Computed values

an Al vacancy near the interface of Al2O3 on Al0.25Ga0.75N(0001), 6.0 Å into the Al0.25Ga0.75N from interface 1, the Ga face, (0001), of Al0.25Ga0.75N against Al2O3, at a site bonded to 4 N | HISS (remark: one site in one model; the same calculation in HSE06 missed its lab check) | trap energy ET − EV for the 0/-1 transition, with respect to the Al0.25Ga0.75N valence band 1.84 eV | trap energy ET − EV for the -1/-2 transition, with respect to the Al0.25Ga0.75N valence band 2.51 eV | trap energy ET − EV for the -2/-3 transition, with respect to the Al0.25Ga0.75N valence band 2.96 eV
amorphous In-Ga oxide (In:Ga = 1:5), interstitial H (charge +1) | DFT (r2SCAN) (remark: not checked against measurements; a learned potential made the glass; without the cell's charged background, about 0.2 eV higher per unit of positive charge; with the core hole its sign may differ; some sites include a lasting rearrangement of the glass) | ΔBE(O 1s) (initial state, with defect minus without for the same atoms, mean over non-OH O at r ≤ 4 Å from the defect, 32-site average) 0.11 eV | initial-state O 1s binding energy shift (averaged over non-hydroxyl O within 4 Å of the defect, relative to the same atoms in the defect-free structure, minimum of 32 sites) -0.06 eV | initial-state O 1s binding energy shift (averaged over non-hydroxyl O within 4 Å of the defect, relative to the same atoms in the defect-free structure, maximum of 32 sites) 0.24 eV
5-coordinate surface site on α-AlF3(01-12), ligand transfer F* + SiCl4 → Cl* + SiFCl3, which hands Cl to a top Al atom (originally bonded to 5 F; already with 1 Cl in place of as many F), lateral cell area of 1.92 nm² | rev-vdW-DF2//r²SCAN+rVV10 (remark: not checked against measurements) | energy of the most stable bound configuration located relative to reactants at infinite separation -1.02 eV
Si(100)-(2×1), with one NH2 and one H on each dimer, and every NH2 on the same side of the row, band of the Hf-Cl stretch of Cl bonded to Hf (the lower in wavenumber of 2 such; one mode per cell) at the reacting site after the step N-H* + HfCl4 → N-HfCl3* + HCl, 1.2 nm² cell | r²SCAN+rVV10 (remark: not checked against measurements; the product may have lower forms; less sure, as it couples to atoms that were held) | IR intensity per cell with the field normal to the surface 0.1 km/mol